Computed values

formula	space group	functional	ΔH<sub>f</sub> [eV/atom]
Fe<sub>9</sub>ZnGe<sub>2</sub>	I4/mmm, no. 139	r²SCAN	-0.01